Computed values

Crystal & Symmetry & System & Method & Remark & Result & measured \\
\hline
GaZnBa₂AsO₃ & P2₁/c & - & r²SCAN & - & average volume per atom 18 A^3/atom & - \\
Al₇Te₁₀ & R32 & - & r²SCAN+rVV10 & - & density ρ 4.45 g/cm^3; formation energy ΔE_cp relative to the most competing phases -5 meV/atom; cohesion energy 3.54 eV/atom & - \\
Chevrel-phase Mo₃MgSe₄ (100) surface & P1̄ & - & r²SCAN+rVV10 & - & ionization potential 4.9 eV & - \\
Al₄TiC₄ & P3̄m1 & - & r²SCAN & - & total magnetic moment per atom 0.0 Bohr magnetons per atom & - \\
Zr₂CN & P4/nmm & - & r²SCAN & - & theoretical electronic band gap 0.0 eV & - \\
Ge₂TeI₂ & R3̄m & - & rev-vdW-DF2 & - & density ρ 5.43 g/cm^3; formation energy ΔE_cp relative to the most competing phases 23 meV/atom & - \\
V₄SiC₃ & P6₃/mmc & - & r²SCAN & - & formation energy from the elements -0.6 eV/atom & - \\
ThAl2 & P6/mmm & (0001) surface & r²SCAN & - & surface energy 1.7 J m⁻² & - \\
BeLiB₅As & Cmce & - & r²SCAN+rVV10 & - & average volume per atom 10 A^3/atom & - \\
lithium metagermanate & Cmc2₁ & - & r²SCAN & - & total magnetic moment per atom 0.0 Bohr magnetons per atom & - \\
Y₂Ca₉O₁₂ & Cmcm & - & HSE06 (on a learned potential's structures, which DFT didn't relax again where its forces were small, with any size correction from that potential's own relaxations, and in HSE06's lattice) & - & lowest barrier to long-range interstitial Cu migration with the HSE06 hybrid functional 1.01 eV & - \\
MgHf2N3 & Pnma & (101) surface & r²SCAN & - & vacuum work function 2.2 eV & - \\
beryllium tetraboride & Pnma & - & r²SCAN & - & density ρ 2.10 g/cm^3; formation energy ΔE_cp relative to the most competing phases 192 meV/atom; cohesion energy 5.62 eV/atom; electronic DOS g(E_F) 0.03 per eV per atom & BeB4 (tetragonal): density 2.57 g/cm³ (300 K, pycnometric) \\
TiV3Ni12 & P4/mmm & - & r²SCAN & - & bulk elastic modulus 234 GPa & - \\
orthorhombic indium vanadate & - & - & G0W0@r²SCAN (with r²SCAN's spin-orbit coupling added) & - & minimum vertical band gap from one-shot GW with spin-orbit coupling 5.35 eV; theoretical G0W0+SOC direct–fundamental gap difference 0.00 eV & - \\
zinc sulphide (101̄1) surface & R3m & - & r²SCAN & may be polar & surface energy 1.0 J m⁻² & - \\